Computed values

When the Ti-Y pair (Ti_Hf–Y_Hf) in baddeleyite-type hafnia (charge 0, spin 1/2, about C1 symmetry, nucleus: O with 3 Hf at 2.16 to 2.19 Å and 1 O at 2.26 Å, with the most spin) is calculated with HSE06 hybrid DFT (remark: a lower, rearranged state exists), the net p spin on the atom (in its PAW sphere) is 0.558 electrons.